Calculated properties

At the r2SCAN level, P substituting for O in KTaO3 (Pm-3m) (1 in 24) shows a mean distance from the doped site to its 2 nearest neighbours of 2.414 Å and a change in volume per atom of 7.745 %.
At the r2SCAN level, S substituting for O in AgBO2 (I-42d) (1 in 16) shows a mean distance from the doped site to its 2 nearest neighbours of 2.236 Å and a change in volume per atom of 6.950 %.
At the HSE06 level, Mn substituting for Sn in Sn6SiO8 (F-43m) (16.7% Mn) shows a mean distance from the doped site to its 2 nearest neighbours of 1.982 Å and a change in volume per atom of -5.251 %.
At the r2SCAN level, sulfur at the oxygen position (S_{O}) in Ba2ScAsO6 (No. 225) (1 in 24) shows a mean distance from the doped site to its 2 nearest neighbours of 2.262 Å and a change in volume per atom of 3.547 %.
According to HSE06, B substituting for Cu in SrCu2O2 (I41/amd) (1 in 12) has a mean distance from the doped site to its 2 nearest neighbours of 1.381 Å and a change in volume per atom of 0.687 %.
According to r²SCAN+rVV10, chlorine at the fluorine position (Cl_{F}) (site 3 of 3) in Ge2ZrF8 (No. 12) (1 in 32) (remark: doubtful: the cells may differ in a second way, such as a distortion that only some of them made, so their differences needn't come from the stated change) has a mean distance from the doped site to its 2 nearest neighbours of 2.665 Å and a change in volume per atom of 2.251 %.
According to PBEsol, silicon at the oxygen position (Si_{O}) (site 1 of 2) in h-tungstic oxide (No. 191) (11.1% Si) (remark: doubtful) has a mean distance from the doped site to its 2 nearest neighbours of 1.767 Å.
According to r2SCAN, silicon at the oxygen position (Si_{O}) in cubic perovskite strontium titanium oxide (1 in 24) has a mean distance from the doped site to its 2 nearest neighbours of 2.279 Å and a change in volume per atom of 4.900 %.
According to r2SCAN, fluorine at the oxygen position (F_{O}) in TlSbO3 (No. 148) (1 in 18) (remark: doubtful: the result may have an error that comes from the set-up or the analysis) has a mean distance from the doped site to its 2 nearest neighbours of 2.328 Å.
According to PBEsol, hafnium at the mercury position (Hf_{Hg}) in cinnabar-type mercuric selenide (No. 154) (1 in 12) has a mean distance from the doped site to its 2 nearest neighbours of 2.584 Å and a change in volume per atom of 5.580 %.
At the HSE06 level, bromine at the sulfur position (Br_{S}) in Cs2CdS2 (cesium cadmium sulfide) (No. 72) (1 in 12) (remark: doubtful: the result may have an error that comes from the set-up or the analysis) shows a mean distance from the doped site to its 2 nearest neighbours of 3.420 Å.
At the r2SCAN level, bromine at the fluorine position (Br_{F}) (2-fold site) in Rb2TiF5 (rubidium titanium fluoride) (No. 123) (1 in 20) shows a mean distance from the doped site to its 2 nearest neighbours of 2.660 Å and a change in volume per atom of 10.04 %.